interstitial H in amorphous In-Si oxide (In:Si = 5:1), 155-atom sample no. 5, Fermi level at the conduction band minimum, against ½H2; HSE06 (relaxed in HSE06) (remark: a learned potential made the glass; not checked against measurements); ΔEf of the most stable configuration among the sites, q = +1: -1.14 eV; formation energy of the charge -1 defect at its most stable site, with only hydrides counted in the -1 state: 1.19 eV; formation energy of the charge -1 defect at its most stable site as an OH group with two electrons trapped alongside: -0.08 eV
water attack on cluster-modeled SiCN (SiF₃-NHCH₃) with Si-N bond rupture in aqueous solution, associative pathway in pure water, 3 extra explicit H2O; ωB97M-V/SMD//B3LYP-D4 (remark: this method missed its lab check); Gibbs free energy of association of the separated reactants into the reactant complex at 25 °C: 24.3 kJ/mol; free energy of intermediate 1 (adduct) at 25 °C with respect to the separated reactants: 9.9 kJ/mol; second-intermediate free energy referenced to the free reactants (adduct, 25 °C): 17.1 kJ/mol; Gibbs free energy of the third intermediate (adduct) relative to the separated reactants at 25 °C: -55.7 kJ/mol; ΔG(TS4) vs. separated reactants (Si–N cleavage, 25 °C): -8.6 kJ/mol; ΔG of the product complex vs. separated reactants (25 °C): -94.2 kJ/mol
(0001) face of bare cobalt, ordered monolayer of the sulfonic acid C6H6O3S (R-SO3H → RSO3* + ½ H2, R = phenyl), 3.81 molecules per square nanometre, with 2 in the computational cell; optB88-vdW on rev-vdW-DF2 geometries (remark: not checked against measurements; uncertain by about 0.2 μB); Δμ_spin of the ferromagnetic slab (coated − uncoated): -0.1 μB per molecule
an extra Ir atom in amorphous SiOCN with 11% H, charge +1, mean over cells' lowest sites; r2SCAN (remark: the glass is a bond-switching model); q_Bader(Ir): -0.23 e; total magnetic moment: 0.0 Bohr magnetons
bare, distorted (100) surface of cubic TaN, surface Ta atom (bonded to 5 N, and to O of the adsorbate; 0.3 Å below the adsorbate-free surface's top heavy atom) beside reacted MoOCl4 (split into Cl4Mo (on N and Ta) and O (on Ta)), surface concentration Γ = 0.65 nm⁻²; r2SCAN on r2SCAN+rVV10 geometries (remark: the thin slab distorts; the surface is metastable, as it has a lower form; other products may be lower); atoms-in-molecules (AIM) charge on Ta in the ground state: 2.44 e; atoms-in-molecules (AIM) charge on Ta with the core vacancy present and its charge counted: 2.01 e
bare α-quartz SiO₂(0001) closed by siloxane bridges, etch step (*O)SiF3 + HCl(g) → *OH + SiClF3(g) (HCl breaking the last Si-O back bond; once the site has reacted with 3 HF), A_cell = 1.44 nm²; HSE06-D3(BJ)//r2SCAN+rVV10 (remark: not checked against measurements); reactant adsorption energy (negative if bound): -0.26 eV; energy of the separated products relative to the separated reactants: 0.36 eV; ΔE on going from isolated reactants to isolated products at the preferred site among those tested: 0.26 eV; ΔE (separated reactants → adsorbed products): 0.01 eV; desorption energy of the gas-phase product: 0.35 eV
gaseous InMe2(SH), name: dimethyl(sulfanyl)indium; binary-encounter-Bethe (BEB) theory on G0W0 levels//ωB97X-D3(BJ) (remark: not checked against measurements); electron energy E_max at peak ionization cross section: 68 eV
reaction Si2Cl6* → SiCl2SiCl3* + Cl* on Si-terminated PtSi(011) (axes b < a < c) precovered with 5.7 Cl per nm², slab cell with a surface area of 1.58 nm²; harmonic transition-state theory on r2SCAN+rVV10//rev-vdW-DF2 (remark: the same calculation in rev-vdW-DF2 missed its lab check on clean surfaces' barriers; the surface itself rearranges; DFT didn't follow the whole path; may be too fast, as any rise to the separated fragments isn't counted); log10 of the forward rate constant in s⁻¹ at 200 °C: -14.1; log10 of the forward rate constant in s⁻¹ at 300 °C: -9.6; log10 of the forward rate constant in s⁻¹ at 400 °C: -6.4; log10 of the reactive uptake coefficient at 300 °C, excluding site blocking by the layer: -23.6
first transition state in the wet etching of In₂O₃ by Cl⁻(aq), modeled as In-O bond breaking in the In(OH)₂(H₂O)-OIn(OH)₂(H₂O) cluster, 3 further explicit waters, etchant at 1 mol/L, a path on which the metal first binds the new group; at this point: In-Cl forms; B3LYP-D4/C-PCM; distance between the central In and the leaving O: 2.109 Å; unsigned wavenumber of the imaginary mode: 47 cm-1; In-Cl distance (forming bond): 3.379 Å; angle between the forming bond and the leaving-group bond: 66 °
Si(100)-(2×1), with one H on each dimer atom, etch step (*Si)2(*SiH)Si• + HF(g) → (*Si)2(*SiH)SiF + H(g) (the dangling bond taking F from HF), 1.18 nm² cell; HSE06-D3(BJ)//r2SCAN+rVV10 (remark: not checked against measurements); energy of the separated products relative to the separated reactants: 0.24 eV
Ti(CH3)Cl3 adsorbed on Si-terminated C54-TiSi2(111) precovered with 10.3 Cl per nm², 1.36 nm² cell; optB88-vdW//rev-vdW-DF2 (remark: the same calculation in rev-vdW-DF2 missed its lab check on clean surfaces; the surface itself rearranges; the layer rearranges into a lower form than its reference; it may split as it lands; the layer has a lower arrangement that the search missed; may include a further rebuilding of the surface); E_ads (negative if bound): -0.58 eV
a shorted capacitor of polar (Pca21) Hf0.5Zr0.5O2 (001) between Ti-ended TiN(111) electrodes, 8 cation planes thick, ordered alloy, rock-salt TiN strained to fit the film, abrupt single-domain model, polarization counted from cubic fluorite, with Nb in place of the metal of the electrode's first plane at its top interface, polarized toward the top interface; LDA on r2SCAN+rVV10 geometries (remark: not checked against measurements; the reference film became distorted at an interface); change in the top-interface n-type Schottky barrier height relative to the unmodified interface: 1.25 eV